Computed values

Mg5LaAg4 in P4/mmm, neutral Ag vacancy defect (site 2 of 2), 40-atom cell
functional: TM
D(E) averaged from about 0.4 eV below to about 0.4 eV above EF: 0.472 states/eV per atom

Co2Ni(001) in I4_1/amd, 10.3 Å film
functional: DFT (r2SCAN)
surface energy γ: 2.47 J m⁻²

HfTi2N3 in P-1
functional: hybrid DFT (HSE06)
D(E) averaged from about 0.4 eV below to about 0.4 eV above EF: 0.335 states/eV per atom

In2BNP2 in P3m1, neutral N-on-P antisite defect (4-fold site), 24-atom cell, from the pure elements
functional: SevenNet-0 (machine-learned potential)
E_form: 0.07 eV